Computed values

Task: estimate the LAK on r²SCAN geometries result for a Ga atom (bonded to 5 O; 3.70 Å from the defect) at an O vacancy (charge +2; the missing O was bonded to 4 In; nearest metals In at 2.2 Å, In at 2.4 Å, In at 2.5 Å, In at 2.7 Å and In at 3.6 Å) in amorphous In-Ga-Zn-O (In:Ga:Zn = 4:1:1) (remark: such values missed their lab check; a learned potential made the glass).
Answer: quadrupole coupling C_Q of ⁷¹Ga 11.7 MHz

Task: estimate the DFT-r2SCAN result for a Ga atom (bonded to 4 O; 3.48 Å from the defect) at an O vacancy (charge 0; the missing O was bonded to 3 Ga; nearest metals Ga at 1.6 Å, Ga at 1.7 Å, Ga at 1.8 Å, Ga at 3.2 Å and Ga at 3.4 Å) in amorphous Ga2O3 (remark: such values missed their lab check; a learned potential made the glass).
Answer: quadrupole coupling C_Q of ⁷¹Ga -14.1 MHz and field-gradient asymmetry η 0.80